Calculated properties

crystal	symmetry	case	theory	remark	result
RhPt₅	C2/m	-	PET-OMat-S (machine-learned potential)	without LO-TO splitting	highest zone-center phonon frequency 195 cm⁻¹
Ta₂Nb₂CN	Imm2	cell parameters taken from Ta₂Mo₂CN	HSE12s	-	density of states within about 0.2 eV of the Fermi level 0.622 states/eV per atom
CdZn₄SSe₄	R3m	-	evGW0@PBEsol	-	calculated band gap 1.87 eV
BaSiO₃	Pm3̄m	cell parameters taken from SrSiO₃	B3PW91	-	calculated band gap 4.78 eV
SrAlPd₂Ga	I4̄m2	-	r²SCAN	-	resistivity at 300 K 13.9 μΩ cm
BaCa3Pb8	R32	-	GGA-PBEsol	without LO-TO splitting	highest zone-center phonon frequency 148 cm⁻¹
InGa₂AlSb₃As	P1	-	HSE	-	mean distance from Ga to its 4 nearest neighbours 2.617 Å
HfTi₂Cu₃	P3̄m1	-	PET-OMat-S (machine-learned potential)	without LO-TO splitting	highest zone-center phonon frequency 219 cm⁻¹
hcp Zn	P63/mmc	started as Cmcm	GGA-PBEsol	-	resistivity times mean free path, ρλ (in the basal plane) 10.27 10⁻¹⁶ Ω m²; resistivity times mean free path, ρλ (along c) 7.378 10⁻¹⁶ Ω m²; energy relative to the hcp structure 0.00 meV/atom
Hf₃NbCN₃	Pmmm	-	HSEsol	-	density of states within about 0.2 eV of the Fermi level 0.238 states/eV per atom
Pt₄AlGa₃Ge₄	P4̄3m	-	vdW-DF2	-	volume 20.5 Å³ per atom
GeSi₂	I4̄m2	biaxially strained by -2% in the (001) plane	SCAN	-	calculated band gap 0.53 eV